Computed values

Within r²SCAN, Al8NiLi2 (space group P4/mmm, #123) is found to have a closest Ni–Al contact distance of 2.43 Å, a distance between nearest aluminum atoms of 2.68 Å and a closest Li–Al contact distance of 2.79 Å.
NbCr3Ag2S8 (space group P2221, #17) was studied in r²SCAN, where its closest Cr–S contact distance equals 2.41 Å, its closest Nb–S contact distance equals 2.42 Å and its closest Ag–S contact distance equals 2.43 Å.
Within r²SCAN, Al2RhCo (space group P4/mmm, #123) is found to have a closest Co–Al contact distance of 2.53 Å and a closest Rh–Al contact distance of 2.53 Å.
Within r²SCAN, CuLa4Ge3 (space group Pmm2, #25) is found to have a closest Cu–Ge contact distance of 2.54 Å, a distance between nearest germanium atoms of 2.70 Å, a closest La–Cu contact distance of 3.15 Å and a closest La–Ge contact distance of 3.16 Å.
Ga6AgCu6 (space group Immm, #71) was studied in r²SCAN, where its distance between nearest copper atoms equals 2.51 Å, its closest Cu–Ga contact distance equals 2.51 Å, its distance between nearest gallium atoms equals 2.52 Å and its closest Ag–Ga contact distance equals 2.86 Å.
AgLa2LiO2S2 (space group P-4m2, #115) was studied in r²SCAN, where its closest La–O contact distance equals 2.37 Å, its closest Ag–S contact distance equals 2.57 Å and its closest Li–S contact distance equals 2.57 Å.
C8H5F3O2 (space group P21/c) was studied in r²SCAN+rVV10, where its closest H–O contact distance equals 1.01 Å, its closest C–H contact distance equals 1.08 Å, its closest C–O contact distance equals 1.23 Å, its closest C–F contact distance equals 1.35 Å and its distance between nearest carbon atoms equals 1.39 Å.
BaSn(OH)6 (barium hexahydroxostannate) (space group P21/c, #14) was studied in r²SCAN, where its closest O–H contact distance equals 0.96 Å, its closest Sn–O contact distance equals 2.04 Å and its closest Ba–O contact distance equals 2.71 Å.
NbY4N5 (space group I4, #79) was studied in r²SCAN, where its closest Nb–N contact distance equals 2.09 Å and its closest Y–N contact distance equals 2.37 Å.
Mn(HSO4)2·H2O (space group P21/c) was studied in r²SCAN+U+rVV10, where its closest H–O contact distance equals 0.97 Å, its closest S–O contact distance equals 1.45 Å and its closest Mn–O contact distance equals 2.15 Å.
Within r²SCAN, Ga3Ir4MnY2 (space group P-4m2, #115) is found to have a closest Ir–Ga contact distance of 2.43 Å, a closest Mn–Ir contact distance of 2.50 Å and a closest Y–Ga contact distance of 3.16 Å.
Within r²SCAN+rVV10, IrLa4Se3 (space group Cmmm, #65) is found to have a closest La–Ir contact distance of 2.79 Å and a closest La–Se contact distance of 3.01 Å.
TaKCs2Te4 (space group I-42m, #121) was studied in r²SCAN+rVV10, where its closest Ta–Te contact distance equals 2.62 Å, its closest K–Te contact distance equals 3.43 Å and its closest Cs–Te contact distance equals 3.73 Å.
Within r²SCAN, TcRh3Na4S8 (space group R-3m, #166) is found to have a closest Rh–S contact distance of 2.41 Å, a closest Tc–S contact distance of 2.44 Å and a closest Na–S contact distance of 2.82 Å.
LiGa(BO3)(OH)·H2O (space group Cc, #9) was studied in r²SCAN+rVV10, where its closest H–O contact distance equals 0.98 Å, its closest B–O contact distance equals 1.37 Å, its closest Ga–O contact distance equals 1.83 Å and its closest Li–O contact distance equals 1.89 Å.
Within r²SCAN, TlPmS2O8 (space group C2/m, #12) is found to have a closest S–O contact distance of 1.45 Å, a closest Pm–O contact distance of 2.30 Å and a closest Tl–O contact distance of 3.00 Å.
Within r²SCAN, Al5CuRh6 (space group Cmmm, #65) is found to have a closest Rh–Al contact distance of 2.55 Å and a closest Rh–Cu contact distance of 2.59 Å.
Within r²SCAN, MnCrP (space group Pnma, #62) is found to have a closest Mn–P contact distance of 2.23 Å and a closest Cr–P contact distance of 2.49 Å.
Within r²SCAN+rVV10, HgTlCsCl6 (space group P312, #149) is found to have a closest Tl–Cl contact distance of 2.61 Å, a closest Hg–Cl contact distance of 2.67 Å and a closest Cs–Cl contact distance of 3.43 Å.
Within r²SCAN+U, V3LiO6 (space group P1, #1) is found to have a closest V–O contact distance of 1.77 Å and a closest Li–O contact distance of 1.99 Å.
Within r²SCAN+rVV10, Tl4PoCl2 (space group I-42d) is found to have a closest Tl–Cl contact distance of 3.14 Å and a closest Tl–Po contact distance of 3.30 Å.
Within r²SCAN+U+rVV10, V3OF11 (space group P1) is found to have a closest V–O contact distance of 1.60 Å and a closest V–F contact distance of 1.73 Å.
Within r²SCAN, AgBi2PdO6 (space group R3) is found to have a closest Pd–O contact distance of 2.00 Å, a closest Ag–O contact distance of 2.25 Å and a closest Bi–O contact distance of 2.31 Å.
Ir2MnCa2 (space group C2/c, #15) was studied in r²SCAN, where its closest Mn–Ir contact distance equals 2.50 Å and its closest Ca–Ir contact distance equals 3.01 Å.
Within r²SCAN, Pb3RaO4 (space group P-62c, #190) is found to have a closest Pb–O contact distance of 2.19 Å and a closest Ra–O contact distance of 2.93 Å.
NiTa2Ge (space group P21/m, #11) was studied in r²SCAN, where its closest Ni–Ge contact distance equals 2.32 Å and its closest Ta–Ni contact distance equals 2.57 Å.
Within r²SCAN, Sc4Zr9Zn11 (space group Cmmm) is found to have a closest Zr–Zn contact distance of 2.85 Å, a closest Sc–Zn contact distance of 2.89 Å and a closest Sc–Zr contact distance of 2.92 Å.
Within r²SCAN, PdCa6Sr2 (space group Fm-3m, #225) is found to have a closest Ca–Pd contact distance of 2.85 Å and a closest Sr–Ca contact distance of 4.06 Å.
Within r²SCAN, IrTm (space group Pm-3m, #221) is found to have a closest Tm–Ir contact distance of 2.90 Å.
Within r²SCAN, Np2UO6 (space group Immm, #71) is found to have a closest U–O contact distance of 2.31 Å and a closest Np–O contact distance of 2.32 Å.
AuAgCs2Br2Cl4 (space group I4/mmm, #139) was studied in r²SCAN+rVV10, where its closest Au–Cl contact distance equals 2.35 Å, its closest Ag–Br contact distance equals 2.51 Å and its closest Cs–Br contact distance equals 3.65 Å.
Within r²SCAN+rVV10, C26H32N4NiO4P2S4 (space group P-1) is found to have a closest P–S contact distance of 1.99 Å and a closest N–Ni contact distance of 2.07 Å.